Compound  System  Method  Remark  Energy cost of removal at the easiest site found, with any ligands abstracted from the surface [eV]
initially bare wurtzite ZnO(10-10), after adsorbing 8.9 HBr per nm²  removal of one surface atom as ZnBr2(g), 1.34 nm² cell  HSE06//r2SCAN+rVV10  not checked against measurements; a rebuilt layer, which a real surface needn't reach; an upper bound  1.61
α-quartz SiO2(0001) with 9.7 geminal silanols per nm², after adsorbing 5.6 HCl per nm²  removal of one surface atom as H2O(g), 1.44 nm² cell  rev-vdW-DF2//r2SCAN+rVV10  not checked against measurements; an upper bound  0.83
InP(110) slab, initially bare, with F surface coverage of 12.2 atoms per square nanometre  removal of one surface atom as In(g), 1.47 nm² supercell  HSE06//r2SCAN+rVV10  not checked against measurements; a rebuilt layer, which a real surface needn't reach; an upper bound  4.43
initially bare Ru(0001), after adsorbing 23.8 H per nm²  removal of one surface atom as RuH(g), 0.76 nm² cell  r2SCAN+rVV10  not checked against measurements; an upper bound  6.53
initially bare Ir(111), after adsorbing 5.2 I per nm²  removal of one surface atom as Ir(g), 0.76 nm² cell  RPBE//r2SCAN+rVV10  not checked against measurements; an upper bound  7.09
NiAl(110) slab, initially bare, with I surface coverage of 13.0 atoms per square nanometre  removal of one surface atom as AlI3(g), 0.92 nm² supercell  rev-vdW-DF2//r2SCAN+rVV10  not checked against measurements; a rebuilt layer, which a real surface needn't reach; an upper bound  -0.37
initially clean Cu(100) after adsorption of 23.7 O atoms per nm²  removal of one surface atom as Cu(g), 1.01 nm² supercell  r2SCAN+rVV10  not checked against measurements; a rebuilt layer, which a real surface needn't reach; an upper bound; its electronic state is in doubt; r2SCAN+rVV10's magnetism here may be an artefact  4.42
HBr-treated amorphous InGaZnO4 (bare before treatment, 6.0 HBr/nm² adsorbed)  removal of one surface atom as ZnBr2(g), 1.16 nm² supercell  r2SCAN+rVV10  not checked against measurements; a rebuilt layer, which a real surface needn't reach; an upper bound; one patch of a glass that a learned potential made  2.11
initially bare Al(100), after adsorbing 6.3 Cl per nm²  removal of one surface atom as AlCl(g), 1.27 nm² cell  RPBE//r2SCAN+rVV10  not checked against measurements; a rebuilt layer, which a real surface needn't reach; an upper bound  1.47
hydroxyl-covered β-Ga2O3(010) (5.8 bridging and 5.8 terminal OH/nm²) after OH-to-F ligand exchange at 2.9 sites/nm²  removal of one surface atom as GaF3(g), 1.37 nm² supercell  HSE06//r2SCAN+rVV10  not checked against measurements; an upper bound  5.80
2D monolayer MoS2 with substituted S sites at an areal density of 8.6 nm⁻² (2 O per site)  removal of one surface atom as MoO3(g), 1.40 nm² supercell  r2SCAN+rVV10  not checked against measurements; a rebuilt layer, which a real surface needn't reach; an upper bound  5.01
AlN(10-10), with one F on each top Al and one H on each top N, after adsorbing 2.2 HF per nm²  removal of one surface atom as AlF3(g), 0.93 nm² cell  r2SCAN+rVV10  not checked against measurements; a rebuilt layer, which a real surface needn't reach; an upper bound  4.90